Calculated properties

GGA-PBE predicts that a neutral vacant Ti site (next to 6 C) in Ti4C3N (R-3m) (simulation box of 32 atoms) has a mean outward shift of the defect site's first shell of neighbours of 0.053 Å and a largest shift of a host atom of 0.055 Å. GGA-PBE gives a delta′-NbN(10-10) slab (P6_3/mmc) (5.1 Å thin film) a work function of 3.40 eV. Measurements on NbN (phase not stated) find a work function of 3.92 eV.